- SiMe3(OMe) adsorbed on TiN(111), with a full layer of O in the places of the next N, intact molecule, surface coverage 1.08 nm^-2: rev-vdW-DF2 (remark: an idealized termination; a bond of the surface opens) length of the shortest adsorbate-to-surface O-Ti bond 2.03 Å
- MeOH adsorbed on bare C54-TiSi2(001), intact molecule, surface coverage 0.64 nm^-2: r2SCAN+rVV10 (remark: the thin slab distorts; the surface is metastable, as it has a lower form) length of the shortest adsorbate-to-surface O-Ti bond 2.16 Å, largest change in carbon-oxygen bond length on adsorption 0.022 Å, largest change in oxygen-hydrogen bond length on adsorption 0.009 Å, largest change in carbon-hydrogen bond length on adsorption -0.005 Å
- MeCHO adsorbed on hydroxylated anatase TiO2(001), with 4.7 terminal OH per nm², intact molecule, surface coverage 0.78 nm^-2: r2SCAN+rVV10 (remark: the real surface's reconstruction is left out; at best metastable, as a reacted form is lower in r2SCAN+rVV10) length of the shortest adsorbate-to-surface O-Ti bond 2.30 Å, largest change in carbon-oxygen bond length on adsorption 0.019 Å, largest change in C-C bond length on adsorption -0.017 Å, largest change in carbon-hydrogen bond length on adsorption -0.013 Å